With r2SCAN+U, we obtain for Fe2MoO6 in Pbcn a density of 4.45 g/cm3 and a formation energy with respect to competing phases of 73 meV atom⁻¹.
With r2SCAN+rVV10, we obtain for ordered W0.5Mo0.5S4 in P1 a magnetic moment per atom of 0.0 μ_B/atom.
With DFT (r2SCAN), we obtain for Ta7Si in P21/m a magnetic moment per atom of 0.0 μ_B/atom.
Calculations on CoTiN(110) in P4/nmm with DFT (r2SCAN) yield an E_vac − E_F of 3.7 eV.
Calculations on AgGaNb2S5 in Pca21 with r2SCAN+rVV10 yield a formation energy per atom of -1.0 eV per atom.
With r2SCAN+rVV10, we obtain for Li2MgAs2 in C2/m a density of 3.62 g/cm3, a cohesive energy of the solid of 2.89 eV per atom and an electronic DOS g(E_F) of 0.013 per eV per atom.
Calculations on Y9Fe4Ni2(100) in P-1 with DFT (r2SCAN) yield an E_vac − E_F of 3.2 eV.
Calculations on Sc2FeRh(311) in Fm-3m with DFT (r2SCAN) yield a surface energy σ of 1.6 J/m².
Calculations on MgTe in P63/mmc with r2SCAN+rVV10 yield a formation energy per atom of -1.0 eV per atom. As measured, MgTe (wurtzite, P63mc) has a formation enthalpy of -209.3 kJ/mol (298 K).
Calculations on ScCoSn in P4/nmm with DFT (r2SCAN) yield a largest atom-resolved magnetic moment of 1.43 μ_B, a magnetization of 0.00 T, an unsigned degree of spin polarisation at E_F of 0.00 % and an energy by which FM order is favored over the best competing order of -24.2 meV per magnetic atom.
Calculations on MoNi4 in I4/m with DFT (r2SCAN) yield a magnetic moment per atom of 0.0 μ_B/atom.
Calculations on CuZnV2O6 in P1 with r2SCAN+U (remark: the magnetic order is undecided) yield a magnetic moment per atom of 0.0 μ_B/atom.